Simulation summary

r2SCAN+D3(BJ)-ATM gives TaO2 (P21/c) a formation energy of -2.87 eV per atom. r²SCAN predicts that CoPdAs$_{6}$ (C2/m, monoclinic) (remark: doubtful: it includes the strain energy of another functional's geometry) has a formation energy of -0.24 eV per atom. HSE06 gives Mg$_{4}$SeTe$_{3}$ (Amm2, orthorhombic) a formation energy of -1.11 eV per atom. rSCAN gives an atomically thin sheet of SnZnSSe (R3m, rhombohedral) (1L) (remark: doubtful: it includes the strain energy of another functional's geometry) a formation energy of -0.55 eV per atom. r²SCAN predicts that CsTaP2O8 (C2/m) has a formation energy of -2.73 eV per atom. SevenNet-0 (machine-learned potential) predicts that CoPTe (Pbca) has a formation energy of -0.36 eV per atom. LDA predicts that SnGe3PbC5 (R3m) (remark: doubtful: it includes the strain energy of another functional's geometry) has a formation energy of 0.86 eV per atom. r²SCAN predicts that HfZr$_{2}$O (C2/c, monoclinic) has a formation energy of -1.54 eV per atom. In the lab, NbCr2 (Fd-3m) shows a formation enthalpy of -20.9 kJ/mol (cubic, 298 K). HSE06 gives C15 NbCr2 (Fd-3m) a formation energy of 0.69 eV per atom. HSE06 predicts that Li$_{2}$Ba$_{2}$BiSb (Imma, orthorhombic) has a formation energy of -1.05 eV per atom. MS0 predicts that Mn$_{4}$Fe$_{4}$Co (I4/mmm, tetragonal) (remark: doubtful: it includes the strain energy of another functional's geometry) has a formation energy of 0.04 eV per atom. vdW-DF-C09 predicts that Pd$_{2}$Pt$_{6}$In (Imm2, orthorhombic) (remark: doubtful: it includes the strain energy of another functional's geometry) has a formation energy of -0.19 eV per atom.